Calculated properties

Crystal  Symmetry  Method  Result
BaMg5Cu2  Immm  r2SCAN  calculated density 3.38 g cm⁻³; energy relative to competing phases 50 meV atom⁻¹; cohesive energy of the solid 2.35 eV/atom; N(EF) 0.68 per eV per atom
HfZnN2  Pna2_1  r2SCAN+rVV10  calculated density 8.49 g cm⁻³; energy relative to competing phases 83 meV atom⁻¹; cohesive energy of the solid 5.65 eV/atom